DFT results

When monoclinic Sc₃SiTe₂ (#12) is calculated with LDA, the density of electronic states g(E) within roughly 0.4 eV on either side of the Fermi level is 0.440 states/eV per atom.
When orthorhombic AgCu₂I₂Br₂ (#35) is calculated with r2SCAN, the density of electronic states g(E) within roughly 0.4 eV on either side of the Fermi level is 0.816 states/eV per atom.
When sulfur replacing phosphorus (9-fold site) in hexagonal CrNiP (#189) (on 1 of 9 sublattice sites) is calculated with PBEsol (remark: doubtful), the density of electronic states g(E) within roughly 0.4 eV on either side of the Fermi level is 0.890 states/eV per atom, the spin polarization P close to the Fermi level is -3.12 %, the total spin moment m_s of the cell is 5.809 μ_B and the highest spin moment of any atom is 1.417 μ_B.
We ran mBEEF on monoclinic Hf₄NbMoC₄N₂ (#5) and found that its density of electronic states g(E) within roughly 0.4 eV on either side of the Fermi level is 0.335 states/eV per atom.
We ran r2SCAN on Mg2IrCu3 (R-3m) and found that its density of electronic states g(E) within roughly 0.4 eV on either side of the Fermi level is 0.416 states/eV per atom.
When tetragonal Sr₂Rh₄PdSb₃ (#115) is calculated with r2SCAN, the density of electronic states g(E) within roughly 0.4 eV on either side of the Fermi level is 0.697 states/eV per atom.
When rubidium replacing barium (12-fold site) in rhombohedral Ba₄As (#166) (on 1 of 28 sublattice sites) is calculated with PBEsol, the density of electronic states g(E) within roughly 0.4 eV on either side of the Fermi level is 1.342 states/eV per atom.
We ran MS-PBEl on trigonal CaPtSn (#157) and found that its density of electronic states g(E) within roughly 0.4 eV on either side of the Fermi level is 0.459 states/eV per atom.